## MgIn2As2 (P63/mmc), (11-20)-oriented surface, 8.1 Å slab
HSE06 results
theoretical band-gap energy: 0.46 eV

## ZrRh6Ge4 (P-6m2), neutral point defect Rh_Ge (9-fold site), 33-atom supercell, elemental reference states
r2SCAN results
formation energy: 4.13 eV

## V4Ni2P3 (Amm2)
PBEsol results
remark: without LO-TO splitting
ω_max(Γ): 457 cm^-1

## Ag3SnSe4 (Fmm2)
PET-OMat-S (machine-learned potential) results
average volume per atom: 28.0 Å^3/atom